First-principles data

compound, symmetry, system, method, result
B19 AuTi martensite(100) slab, -, 9.2 Å thick, AM05, DOS within ~0.2 eV of EF 1.340 states/eV per atom; spin polarisation near the Fermi level 1.16 %; max. atomic spin moment ms 1.077 μ_B
Y3Ge2(101) slab, "P4/mbm, no. 127", 5.5 Å thick, AM05, DOS within ~0.2 eV of EF 1.170 states/eV per atom
NbZrHf2N4(100) slab, "I-4m2, no. 119", 11.2 Å thick, HSE06 hybrid DFT, DOS within ~0.2 eV of EF 0.288 states/eV per atom
Sc5GeTe5(100) slab, "C2/m, no. 12", 18.1 Å thick, DFT-LDA, DOS within ~0.2 eV of EF 0.427 states/eV per atom
SnGa2Co2(0001) slab, "P-3m1, no. 164", 14.6 Å thick, mBEEF, DOS within ~0.2 eV of EF 0.741 states/eV per atom
BaIrRhCu, R3m, -, DFT-LDA, DOS within ~0.2 eV of EF 1.191 states/eV per atom; average vF 2.070 10⁵ m/s; max. atomic spin moment ms 0.001 μ_B
IrHf2(100) slab, "I4/mmm, no. 139", 8.1 Å thick, r2SCAN meta-GGA, DOS within ~0.2 eV of EF 0.877 states/eV per atom
Fe6YSi6(10-11) slab, "P6/mmm, no. 191", 7.4 Å thick, r2SCAN+rVV10, DOS within ~0.2 eV of EF 0.517 states/eV per atom; spin polarisation near the Fermi level -12.88 %; max. atomic spin moment ms 2.654 μ_B
Sc4NS, "C2/m, no. 12", -, DFT-LDA, DOS within ~0.2 eV of EF 0.611 states/eV per atom
TiRh2, -, "(010) film, about 12 Å thick, with Hf for the outermost Ti", HSE06 hybrid DFT, DOS within ~0.2 eV of EF 0.536 states/eV per atom
InNiCoSb(100) slab, "P21, no. 4", 9.7 Å thick, HSE12s, DOS within ~0.2 eV of EF 0.304 states/eV per atom
ZrNbW2N4, P-6m2, "(11-20) surface, 7.3 Å film", rMS-RPBEl, DOS within ~0.2 eV of EF 0.498 states/eV per atom
Bi3In2Ca2, "C2/m, no. 12", -, r2SCAN+D3(BJ)+SOC, DOS within ~0.2 eV of EF 0.282 states/eV per atom
Al4CuCo3(110) slab, "P4/mmm, no. 123", 10.0 Å thick, r2SCAN meta-GGA, DOS within ~0.2 eV of EF 0.545 states/eV per atom
MgCa4(001) slab, "I4/m, no. 87", 10.0 Å thick, HSE06 hybrid DFT, DOS within ~0.2 eV of EF 0.872 states/eV per atom
CoNi2Se4, C2/m, -, DFT (PBEsol), DOS within ~0.2 eV of EF 0.628 states/eV per atom